| crystal | system | theory | remark | initial-state In 1s core-level binding energy shift relative to the In average in the defect-free film [eV] |
|---|---|---|---|---|
| low-density a-InGaZnO4 (ρ = 5.24 g/cm³) | In atom (neighbours O at 2.03, 2.09, 2.16, 2.20 and 2.29 Å; nearest metal Ga at 2.95 Å), defect-free, quenched sample 7 | DFT-r2SCAN | not checked against measurements; a learned potential made the glass | 0.03 |